DFT results

| formula | symmetry | case | method | remark | result |
|---|---|---|---|---|---|
| Si(100)-(2×1)-H phase with all dimers doubly occupied as H–Si–Si–H | - | gain peak (mostly the symmetric C-H stretch of CH3 bonded to Al) in the infrared difference spectrum (after less before, reacting groups only, field normal to the surface, 20 cm-1 line width) of the step Si-H* + AlMe3 → Si-AlMe2* + CH4, 1.2 nm² surface cell | r2SCAN+rVV10 | the product may have lower forms | wave number (harmonic) 2994 1/cm |
| NiAl (nickel monoaluminide) | Pm-3m | 1/2[1-11](110) slip | r2SCAN | - | Burgers vector magnitude of the slip 2.480 Å |
| bare W(110) | - | bis(cyclopentadienyl)dihydridomolybdenum adsorbed on a full inhibitor layer of acetylacetone (enol) (bound by Hacac → C5H7O2* + ½ H2; 2.7 per nm²), less one molecule per cell,, 1.48 nm² cell, gas at 10 Pa | transition-state theory on rev-vdW-DF2//r2SCAN+rVV10 | not checked against measurements; with estimated vibrations | log10 of the equilibrium fractional coverage by the intact molecule at 250 °C, ignoring reactions 0.0 |
| surface reaction SiHF_ad → SiH_ad + F_ad on Si-precovered, Si-terminated C54-TiSi2(111) (17.6 Si_ad nm⁻²) | - | supercell area of 1.36 nm² | rev-vdW-DF2 | the layer has a lower arrangement that the search missed; the surface itself rearranges; the layer rearranges into a lower form than its reference; the search may have missed a lower arrangement of the layer | d(F–Si) at the transition state for the bond being cleaved 1.91 Å; magnitude of the TS imaginary frequency with the slab atoms held fixed 193 1/cm; transition-state net Bader charge of the adsorbate -0.29 e; zero-point vibrational energy correction to the forward reaction barrier -0.04 eV |